First-principles data

Ta₂NbMo (space group F-43m)
functional: r²SCAN
bare plasma frequency ω_pl: 8.36 eV
v_F,rms: 6.73 ×10⁵ m/s
ρ·λ: 5.01 ×10⁻¹⁶ Ω m²

LaSnGe2 (space group P4/mmm)
functional: r²SCAN
bare plasma frequency ω_pl: 6.97 eV
v_F,rms: 8.98 ×10⁵ m/s
ρ·λ: 9.85 ×10⁻¹⁶ Ω m²
minimum plasma frequency: 6.44 eV
ω_p,max: 7.22 eV
resistivity scaling figure of merit ρλ for the best axis: 9.25 ×10⁻¹⁶ Ω m²

Ti₆Co₂Rh (space group Immm)
functional: r²SCAN
bare plasma frequency ω_pl: 1.75 eV
v_F,rms: 1.44 ×10⁵ m/s
ρ·λ: 25.4 ×10⁻¹⁶ Ω m²
minimum plasma frequency: 1.72 eV
ω_p,max: 1.81 eV
resistivity scaling figure of merit ρλ for the best axis: 23.6 ×10⁻¹⁶ Ω m²

LiPt2Al (space group I4/mmm)
functional: r²SCAN
bare plasma frequency ω_pl: 7.38 eV
v_F,rms: 12.9 ×10⁵ m/s
ρ·λ: 11.9 ×10⁻¹⁶ Ω m²
minimum plasma frequency: 6.47 eV
ω_p,max: 8.92 eV
resistivity scaling figure of merit ρλ for the best axis: 7.69 ×10⁻¹⁶ Ω m²

HfNb₂C₃ (space group P-3m1)
functional: r²SCAN
bare plasma frequency ω_pl: 5.41 eV
v_F,rms: 7.16 ×10⁵ m/s
ρ·λ: 12.3 ×10⁻¹⁶ Ω m²
minimum plasma frequency: 4.85 eV
ω_p,max: 5.68 eV
resistivity scaling figure of merit ρλ for the best axis: 11.4 ×10⁻¹⁶ Ω m²

La₂FeRu₃ (space group R-3m)
functional: r²SCAN
bare plasma frequency ω_pl: 3.83 eV
v_F,rms: 3.40 ×10⁵ m/s
ρ·λ: 12.7 ×10⁻¹⁶ Ω m²
minimum plasma frequency: 3.06 eV
ω_p,max: 4.16 eV
resistivity scaling figure of merit ρλ for the best axis: 11.1 ×10⁻¹⁶ Ω m²

SrAg3Ga3 (space group R-3m)
functional: r²SCAN
bare plasma frequency ω_pl: 3.93 eV
v_F,rms: 6.86 ×10⁵ m/s
ρ·λ: 23.8 ×10⁻¹⁶ Ω m²
minimum plasma frequency: 3.78 eV
ω_p,max: 4.20 eV
resistivity scaling figure of merit ρλ for the best axis: 20.8 ×10⁻¹⁶ Ω m²

Ni₂Pd₃Zn (space group Cmmm)
functional: r²SCAN
bare plasma frequency ω_pl: 4.28 eV
v_F,rms: 4.24 ×10⁵ m/s
ρ·λ: 15.3 ×10⁻¹⁶ Ω m²
minimum plasma frequency: 4.08 eV
ω_p,max: 4.50 eV
resistivity scaling figure of merit ρλ for the best axis: 14.3 ×10⁻¹⁶ Ω m²

La2ZnAl (space group P4/mmm)
functional: r²SCAN
bare plasma frequency ω_pl: 3.50 eV
v_F,rms: 3.59 ×10⁵ m/s
ρ·λ: 17.0 ×10⁻¹⁶ Ω m²
minimum plasma frequency: 3.30 eV
ω_p,max: 3.87 eV
resistivity scaling figure of merit ρλ for the best axis: 16.8 ×10⁻¹⁶ Ω m²

Mg₅ScS₆ (space group C2/m)
functional: r²SCAN
bare plasma frequency ω_pl: 0.47 eV
v_F,rms: 1.31 ×10⁵ m/s
ρ·λ: 322 ×10⁻¹⁶ Ω m²
minimum plasma frequency: 0.44 eV
ω_p,max: 0.52 eV
resistivity scaling figure of merit ρλ for the best axis: 265 ×10⁻¹⁶ Ω m²

V₅WMo₆ (space group Immm)
functional: r²SCAN
bare plasma frequency ω_pl: 7.10 eV
v_F,rms: 7.29 ×10⁵ m/s
ρ·λ: 7.46 ×10⁻¹⁶ Ω m²
minimum plasma frequency: 6.59 eV
ω_p,max: 7.51 eV
resistivity scaling figure of merit ρλ for the best axis: 6.77 ×10⁻¹⁶ Ω m²

NbRuRhSn (space group I-4m2)
functional: r²SCAN
bare plasma frequency ω_pl: 2.64 eV
v_F,rms: 3.44 ×10⁵ m/s
ρ·λ: 28.4 ×10⁻¹⁶ Ω m²
minimum plasma frequency: 1.99 eV
ω_p,max: 3.61 eV
resistivity scaling figure of merit ρλ for the best axis: 17.0 ×10⁻¹⁶ Ω m²